Computed values

Compound	Space group	Method	Result
La$_3$Rh$_3$Sn	Cmcm, orthorhombic	DFT-r2SCAN	closest Rh–Sn contact distance 2.75 Å; closest La–Rh contact distance 2.77 Å
Pd$_7$Au	Fm$\bar{3}$m, cubic	DFT-r2SCAN	closest Pd–Au contact distance 2.79 Å; nearest-neighbour Pd–Pd distance 2.79 Å